Simulation summary

With BEEF-vdW, we obtain for trigonal PtSSe (P-3m1) (remark: doubtful: it relaxed to a cell whose proportions differ from the given one's by over 8%) a theoretical min. direct gap of 0.665 eV.

With r2SCAN meta-GGA, we obtain for a (11-20) film of BaSrCuGe (about 9 Å thick (on the ordered crystal's own axes), with Li for the outermost Ba) (remark: doubtful) a net magnetization of 0.08 μB per atom.

With HSE06 hybrid DFT, we obtain for Ti3Cu2AgS8 (R-3m) a D(E) averaged from about 0.4 eV below to about 0.4 eV above EF of 0.242 states/eV per atom.

Measurements on undoped MgSiO3 (enstatite, Pbca) find a band gap of 8.8 eV (300 K, normal-incidence specular reflectance). Calculations on Ge(Mg) in ilmenite-type MgSiO3 (1 in 8) with vdW-DF3-opt2 yield a theoretical widest gap in the density of states around EF of 3.925 eV and a theoretical E_gap (HOMO-LUMO) of 3.925 eV.